Q: What does GGA-PBEsol give for Sc6HgAlC2 (space group P4/mmm) (-1.5% biaxial strain in the (001) plane)?
A: The average DOS within approximately ±0.2 eV of the Fermi level is 0.662 states/eV per atom, the E_strained − E_unstrained is 6.706 meV atom⁻¹ and the average in-plane normal stress (+ tensile, − compressive) is -4.045 GPa.

Q: What does GGA-PBEsol give for CdPbSe2 (space group P3m1, no. 156)?
A: The atomic volume is 33 Å^3/atom.

Q: What does GGA-PBEsol give for CaLaNi2O6 (space group Fm-3m, no. 225)?
A: The net magnetization is 0.1 Bohr magnetons per atom.

Q: What does SevenNet-l3i5 (machine-learned potential) give for SbTe (space group Fm-3m, no. 225)?
A: The atomic volume is 32 Å^3/atom.

Task: estimate the EAM (force field) result for ordered TaW0.5Mo0.5Al6 (space group Pmmm, no. 47) (applied [001]–[010] shear of +4.5%).
Answer: σ_shear 1.628 GPa

Q: What does GGA-PBEsol give for S5TaV (space group P2/m, no. 10) (P = 4 GPa)?
A: The unit-cell parameter a is 4.530 angstrom, the length of lattice vector b is 3.934 angstrom, the c-axis length is 14.58 angstrom, the density ρ is 5.020 g cm⁻³, the mean distance to the closest neighbouring atom is 2.280 angstrom and the distance from vanadium to the closest atom in its first coordination shell is 2.191 angstrom.

Q: What does GGA-PBEsol give for O3W (space group P4/nmm, no. 129) (remark: doubtful)?
A: The effective mass of electrons is 0.24 m0.
Measurements on O3W (P21/c) find an electron mass of 0.9 m_e (298 K, approximate value).

Q: What does MACE-MPA-0 (machine-learned potential) give for Li2N2Sn (space group P-3m1, no. 164)?
A: The atomic volume is 10 Å^3/atom.